According to PBE0-D3(BJ), gaseous SnBr2 has a Sn-L bond length (L bound through Br) of 2.515 Å, an IAO net atomic charge on the central tin atom of 0.65 e and a Bader charge of the central Sn atom of 1.09 e.
According to ωB97X-D3(BJ), gaseous SnBrI3⁻ (doublet, anion of: bromotriiodotin) has a Sn–Br distance of 2.540 Å, a shortest center-to-ligand Sn-I distance of 2.789 Å, a longest Sn–I distance from the central atom to a ligand of 2.814 Å, a bond angle ∠(Br–Sn–I) of 101 deg, a narrowest I–Sn–I angle of 114 deg and a maximum bond angle θ(I-Sn-I) of 121 deg.
According to ωB97X-D3(BJ), gaseous SnBr3⁻ (singlet, anion of: tin tribromide) has a center-to-ligand Sn-Br separation of 2.599 Å, a narrowest Br–Sn–Br angle of 96 deg and a maximum bond angle θ(Br-Sn-Br) of 97 deg.
At the ωB97X-D3(BJ) level, gaseous SnBrI (name: bromoiodotin) shows a Sn–Br distance of 2.493 Å, a Sn–I distance of 2.668 Å and a bond angle ∠(Br–Sn–I) of 98 deg.